When CsAsSeS5 (P2_1/m) is calculated with r2SCAN+rVV10, the D_calc is 3.22 g/cm3, the E_compound − E_competing phases is 36 meV atom⁻¹ and the crystal binding energy relative to isolated atoms is 3.12 eV per atom.